First-principles data

crystal  space group  functional  remark  energy relative to the composition-weighted average of Ti5Tl3 and Ta5Tl3 in their Cmmm forms [meV/atom]
orthorhombic TaTi4Tl3  #65  r2SCAN meta-GGA  doubtful: it includes the strain energy of another functional's geometry  -68.37